First-principles data

Crystal; Case; Theory; Remark; IR intensity per cell with the field normal to the surface [km/mol]
hydroxylated α-cristobalite SiO2(101) (single silanols, 4.9 OH/nm²); "band of the antisymmetric Hf-Cl stretch of Cl bonded to Hf (mixed with the skeletal bend at Hf bonded to two Cl and three O; 2 modes per cell) at the reacting site after the step O-HfCl3* + iPrOH → O-HfCl2(OiPr)* + HCl (earlier: HfCl4 binds at O-H and loses Cl as HCl), cell covering 1.6 square nanometres"; rev-vdW-DF2; "not checked against measurements; the product may have lower forms; less sure, as it couples to atoms that were held"; 10
bare (0001)-oriented Ru; band of the C-H stretch of CH bonded to two C and Ru (4 modes per cell) at the reacting site after the step C5H5* → C5H4* + H* (earlier: Cp is adsorbed alone), cell covering 1.0 square nanometres; rev-vdW-DF2; "not checked against measurements; the product may have lower forms"; 0.2
a-InGaZnO4 with 6.9 surface OH sites per nm²; "band of the bend of NH bonded to C and Si (mixed with the antisymmetric deformation of CH3 bonded to C; the higher in wavenumber of 2 such; one mode per cell) at the reacting site before the step O-SiH2(NHtBu)* + H2O → O-SiH2(OH)* + tBuNH2 (earlier: SiH2(NHtBu)2 binds at O-H and loses NHtBu as tBuNH2), cell covering 1.2 square nanometres"; rev-vdW-DF2; "not checked against measurements; one small patch, and a learned potential made the glass"; 0.2
silicon (001) (clean, 2x1 reconstruction); "band of the bend of SiH bonded to two Cl and Ge (the higher in wavenumber of 2 such; one mode per cell) at the reacting site after the step SiH2Cl2(g) → SiHCl2* + H* (at the two atoms of one dimer (bare Ge and bare Ge)), cell covering 2.4 square nanometres"; rev-vdW-DF2; "not checked against measurements; the product may have lower forms"; 0.4